First-principles data

## amorphous gallium-zinc oxide (1:1 Ga:Zn), O atom (bonded to 1 Ga and 3 Zn; 2.91 Å from the defect) at an O vacancy (charge 0; the missing O was bonded to 1 Ga and 3 Zn; nearest metals Zn at 1.6 Å, Ga at 1.6 Å, Zn at 1.8 Å, Ga at 3.0 Å and Zn at 3.0 Å)
HSE06 on r²SCAN geometries results
remark: such values missed their lab check; a learned potential made the glass
nuclear quadrupole coupling constant C_Q of ¹⁷O: 2.48 MHz

## amorphous In-Ga-Zn oxide (In:Ga:Zn = 1:1:4), O atom (bonded to 4 Zn; 2.71 Å from the defect) at an O vacancy holding one H (charge -1; as H on metal; the missing O was bonded to 2 Ga and 2 Zn; nearest metals Zn at 1.3 Å, Ga at 1.9 Å, Ga at 2.4 Å, Zn at 2.5 Å and Zn at 2.9 Å)
HSE06 on r²SCAN geometries results
remark: such values missed their lab check; a learned potential made the glass; metals trap two of the electrons, and in HSE06 such forms are almost never as stable as charge +1
nuclear quadrupole coupling constant C_Q of ¹⁷O: 2.41 MHz